Computed values

the reaction HCHO* → CH2* + O* on Ir(111) precovered with 1.9 (MeCp) per nm², 1.61 nm² cell; harmonic transition-state theory on RPBE//rev-vdW-DF2; log10 of the forward rate constant in s⁻¹ at 200 °C: 1.8; log10 of the forward rate constant in s⁻¹ at 300 °C: 3.8; log10 of the forward rate constant in s⁻¹ at 400 °C: 5.2
reaction CH3C* → CH3* + C* on Al-terminated D023-ZrAl3(110); harmonic transition-state theory on RPBE//rev-vdW-DF2; log10 of the forward rate constant in s⁻¹ at 200 °C: -1.5; log10 of the forward rate constant in s⁻¹ at 300 °C: 1.1; log10 of the forward rate constant in s⁻¹ at 400 °C: 2.9; log10 of the reverse rate coefficient in s⁻¹ per surface site at 300 °C, for unit coverages of the reacting species: 2.7
dissociation of adsorbed C$_{2}$H$_{6}$ into C$_{2}$H$_{5}$* and H* on Si-terminated Mo$_{5}$Si$_{3}$(110); harmonic transition-state theory on r2SCAN+rVV10//rev-vdW-DF2 (remark: the same calculation in rev-vdW-DF2 missed its lab check on barriers; the barrier may be too low, as DFT didn't follow the whole path); log10 of the forward rate constant in s⁻¹ at 200 °C: 0.8; log10 of the forward rate constant in s⁻¹ at 300 °C: 2.5; log10 of the forward rate constant in s⁻¹ at 400 °C: 3.7; log10 of the reverse rate coefficient in s⁻¹ per surface site at 300 °C, for unit coverages of the reacting species: 1.0; log10 of the fraction of gas-phase collisions with the surface that lead to reaction at 300 °C: -9.1
reaction Si2Cl6* → 2 SiCl3* on Si/Ti-terminated C54-TiSi2(131) (axes a < b < c); harmonic transition-state theory on optB88-vdW//rev-vdW-DF2 (remark: the same calculation in rev-vdW-DF2 missed its lab check on barriers; the path may rise further; only an estimate, as no saddle converged); log10 of the forward rate constant in s⁻¹ at 200 °C: 8.2; log10 of the forward rate constant in s⁻¹ at 300 °C: 9.0; log10 of the forward rate constant in s⁻¹ at 400 °C: 9.6; log10 of the reverse rate coefficient in s⁻¹ per surface site at 300 °C, for unit coverages of the reacting species: -16.4; log10 of the fraction of gas-phase collisions with the surface that lead to reaction at 300 °C: 0.0
the reaction Al(acac)(CH3)2* → Al(acac)(CH3)* + CH3* on Al/Cu-terminated η2-CuAl(001) (axes b < c < a), acac: acetylacetonate; harmonic transition-state theory on r2SCAN+rVV10//rev-vdW-DF2 (remark: the same calculation in rev-vdW-DF2 missed its lab check on barriers); log10 of the forward rate constant in s⁻¹ at 200 °C: 8.5; log10 of the forward rate constant in s⁻¹ at 300 °C: 9.2; log10 of the forward rate constant in s⁻¹ at 400 °C: 9.7; log10 of the reverse rate coefficient in s⁻¹ per surface site at 300 °C, for unit coverages of the reacting species: 4.4; log10 of the fraction of gas-phase collisions with the surface that lead to reaction at 300 °C: 0.0
Ru(CH$_{2}$CHCH$_{2}$)$_{2}$* + O* → Ru(CH$_{2}$CHCH$_{2}$)* + CH$_{2}$CHCH$_{2}$O* on Ru(0001); harmonic transition-state theory on r2SCAN+rVV10//rev-vdW-DF2 (remark: the same calculation in rev-vdW-DF2 missed its lab check on barriers; the saddle is only one stage's, and another may be higher; a lower path, on which other bonds change too, may exist; the barrier may be far too high, as the path may not begin at the reactant's lowest pose; DFT didn't follow the whole path); base-10 logarithm of the per-site forward rate constant in s⁻¹ at 200 °C and unit coverages: -17.1; base-10 logarithm of the per-site forward rate constant in s⁻¹ at 300 °C and unit coverages: -11.6; base-10 logarithm of the per-site forward rate constant in s⁻¹ at 400 °C and unit coverages: -7.8; log10 of the reverse rate coefficient in s⁻¹ per surface site at 300 °C, for unit coverages of the reacting species: -2.5
MoF$_{5}$* dissociation to MoF$_{4}$* + F* on CO/Mo(110) with 10.7 CO species/nm², 1.12 nm² surface supercell; harmonic transition-state theory on RPBE//rev-vdW-DF2 (remark: may be too fast, as any rise to the separated fragments isn't counted; the reactant is unbound in this method, so this means little); log10 of the forward rate constant in s⁻¹ at 200 °C: 11.3; log10 of the forward rate constant in s⁻¹ at 300 °C: 11.5; log10 of the forward rate constant in s⁻¹ at 400 °C: 11.7
the reaction H2* → 2 H* on Si-terminated Mo3Si(110) precovered with 17.7 H per nm², 1.35 nm² cell; harmonic transition-state theory on optB88-vdW//rev-vdW-DF2 (remark: the same calculation in rev-vdW-DF2 missed its lab check on clean surfaces' barriers; an adsorbed state may be short-lived; the layer rearranges into a higher form than its reference, and a lower one may exist; the search may have missed a lower arrangement of the layer); log10 of the forward rate constant in s⁻¹ at 200 °C: 7.1; log10 of the forward rate constant in s⁻¹ at 300 °C: 8.2; log10 of the forward rate constant in s⁻¹ at 400 °C: 8.9